| Crystal | Space group | Case | Theory | Remark | Result |
|---|---|---|---|---|---|
| Ti2Ta | P6/mmm | (10-11) surface, 11.3 Å film | r2SCAN+SOC | doubtful: a label or description may not fit the structure that was computed | work function 4.46 eV |
| MgCd4Se2Te3 | R3m | (11-20) surface, 6.7 Å film | DFT (LDA) | - | E_surf 0.46 J/m² |
| Mg3RuPd2Sn3 | P-62m | Bi substituting for Sn, 1 in 9 | r2SCAN+rVV10 | doubtful: it includes the strain energy of another functional's geometry | energy of substitution 0.62 eV |
| Ca2Co2CuO5 | Amm2, orthorhombic | - | DFT-r2SCAN | - | average distance from Co to its 4 nearest neighbors 1.912 angstrom |
| Pb6S2Se3Te | P-3m1, trigonal | neutral Se vacancy (site 1 of 2), 48-atom supercell, referenced to the pure elements | AM05 | doubtful: it includes the strain energy of another functional's geometry | defect formation energy 2.27 eV |
| NiAgIn4 | P4/mmm, tetragonal | - | DFT (LDA) | - | N(E) within ~0.4 eV of EF 0.417 states/eV per atom |
| HfZrTiTe3Se3 | Cm, monoclinic | - | DFT (LDA) | - | computed energy band gap 0.00 eV |
| A15 Mo3Sn | - | Zr on the Mo site, substitution level 1/24 | DFT-HSE06 | - | energy of substitution -0.80 eV |
| cubic Laves phase TiCo2 | - | K on the Ti site, substitution level 1/8 | SevenNet-l3i5 (machine-learned potential) | - | energy of substitution 4.32 eV |
| Zr2AuAg | P4/mmm | - | r2SCAN+SOC | doubtful: it includes the strain energy of another functional's geometry | ΔEf -0.28 eV per atom |
| Fr2GeAs2 | C2/c | - | DFT-r2SCAN | - | cell length a 10.28 angstrom; unit-cell edge length b 14.98 angstrom; length of lattice vector c 6.674 angstrom |
| rock-salt PbSe | Fm-3m, cubic | Ta on the Pb site, substitution level 1/16 | PET-OMat-S (machine-learned potential) | - | energy of substitution 1.96 eV |
| SrAgAl5Ga | P4mm | - | DFT-HSE06 | - | ΔEf -0.22 eV per atom |
| Mo2VSe5Te | - | Al on the Mo site (next to 4 Se and 2 Te) in a sheet, substitution level 1/6 | DFT-PBEsol | doubtful | total magnetic moment per cell 0.000 μ_B |
| NbW2Mo2S10 | Cm, monoclinic | nanosheet, 2 layers thick | rVV10 | - | energy of cleavage 0.51 J/m² |
| Pd2AuBi | Fm-3m, cubic | Sb on the Bi site, substitution level 1/8 | DFT-HSE06 | - | N(E) within ~0.4 eV of EF 0.289 states/eV per atom |
| HfZr4TiN6 | P3m1, trigonal | - | HISS | - | N(E) within ~0.4 eV of EF 0.267 states/eV per atom |
| MgWRh2 | P4/mmm, tetragonal | - | r2SCAN+SOC | - | N(E) within ~0.2 eV of EF 0.567 states/eV per atom; Fermi-surface average of vF 5.764 10⁵ m/s |
| CaNiAl | Pbcm, orthorhombic | (010) slab, d_slab = 7.5 Å | DFT-r2SCAN | - | E_surf 1.43 J/m² |
| In2GaP2As | I-4m2, tetragonal | (100) slab, d_slab = 8.2 Å | HSEsol | - | EA 3.83 eV |
| Hf2TaSi2 | P4/mbm | (100) surface, 10.2 Å film | rMS-RPBEl | - | N(E) within ~0.2 eV of EF 0.715 states/eV per atom |
| ZrPtGa2 | Pnma | (001) surface, 9.8 Å film | DFT-HSE06 | - | computed energy band gap 0.00 eV |
| CsCl-type LuCd | Pm-3m, cubic | (110) slab, d_slab = 15.3 Å | WC | - | computed energy band gap 0.00 eV |
| V3WRu2 | - | film, in (010) orientation,, slab thickness ca. 13 Å, Miller indices {110} in the underlying cubic lattice, Fe substitution at the outermost Ru positions | DFT-r2SCAN | doubtful | maximum atom-resolved spin moment 2.750 μ_B |
| PtNi2Cu3 | Cm | (010) surface, 5.2 Å film | HSE03 | - | net magnetization 0.33 μB/atom |
| La4Ni3Bi8 | P-4m2, tetragonal | Pb on the Bi site (site 2 of 4), substitution level 1/16 | DFT-PBEsol | - | energy of substitution 0.46 eV |
| ordered Sr0.5Ca0.5CuF4 | I-4, tetragonal | - | DFT-r2SCAN | - | cell length a 5.538 angstrom; length of lattice vector c 10.55 angstrom |
| SrAgP | P63/mmc | (11-20) surface, 8.7 Å film | DFT-PBEsol | - | ionization potential 3.56 eV |
| AuSnSb2 | Cmmm, orthorhombic | (100) slab, d_slab = 11.8 Å | DFT-HSE06 | doubtful: it includes the strain energy of another functional's geometry | E_surf 0.20 J/m² |
| La6IrCo | R-3 | (10-10) surface, 7.8 Å film | DFT-HSE06 | - | N(E) within ~0.2 eV of EF 0.932 states/eV per atom |
| La6BiSe5 | C2/m, monoclinic | (010) slab, d_slab = 19.5 Å | DFT-HSE06 | - | computed energy band gap 0.00 eV |
| CoAuIn | P3m1 | - | vdW-DF-cx | - | computed energy band gap 0.00 eV |